DFT results

PBEsol on rescaled r²SCAN geometries run on Si2 Ti1 [Cmcm], V_Si–P complex, lowest-energy Si site (remark: not checked against measurements; the lowest interstitial has a host atom off its site, which may take a high barrier to reach; in the undisturbed crystal it would dissolve less, bind to vacancies more strongly and perhaps move faster) finished: log10 of the vacancy concentration per host atom required to trap 50% of the P at 100 °C = -74.9, log10 of the vacancy concentration per host atom required to trap 50% of the P at 400 °C = -41.5, log10 of the vacancy concentration per host atom required to trap 50% of the P at 800 °C = -25.9